First-principles data

Compound; Space group; System; Theory; Remark; Result
Si(100)-(2×1):H,NH2 (one of each per dimer, NH2 at the same end of every dimer in a row); -; band of the antisymmetric N-H stretch of NH2 bonded to Si (2 modes per cell) at the reacting site after the step N-H* + HfCl4 → N-HfCl3* + HCl, computational cell 1.2 nm² in area; r²SCAN+rVV10; "not checked against measurements; the product may have lower forms"; infrared intensity per cell for polarization perpendicular to the surface 3.2 km/mol
H-terminated Si0.5Ge0.5(100)-(2×1) (one H per dimer atom); -; "band of the C-H stretch of CH2 bonded to C and N (the higher in wavenumber of 2 such; 2 modes per cell) at the reacting site after the step Si-H* + Hf(NEtMe)4 → Si-Hf(NEtMe)3* + HNEtMe, computational cell 1.2 nm² in area"; rev-vdW-DF2; "one random arrangement of the alloy; the product may have lower forms"; intensity-weighted mean harmonic frequency 2952 cm⁻¹
hydroxylated Al2O3(0001) of the α phase, with 15.3 bridging OH groups per nm²; -; "reaction O-Al(iBu)2* + H2O → O-Al(iBu)(OH)* + isobutane (co-reactant's ligand exchange; following O-H* + Al(iBu)3 → O-Al(iBu)2* + isobutane; the grafted Al is bonded to one O and one OH of the surface), simulation box cross-sectional area: 1.37 nm2"; RPBE//r²SCAN+rVV10; r2SCAN+rVV10 missed its lab check on barriers; "forward barrier from the adsorbed state 0.75 eV; TS energy relative to isolated reactants 0.51 eV; reverse energy barrier from the product state before desorption 2.43 eV"
hexagonal lanthana; P-3m1; C atom occupying a La lattice site (C(La)), total spin moment of 1 μB in the -2 charge state and 2 μB in the -3 charge state, with a metastable structure in the -2 charge state; DD-r²SCAN; "one charge is never the lowest (negative U); the same atoms are lower as another defect; the host also self-traps holes; such values missed their lab check"; "vertical luminescence energy for valence-band hole capture, initial defect charge -3 2.57 eV; Franck-Condon photoionization energy for hole release from charge -2 5.17 eV"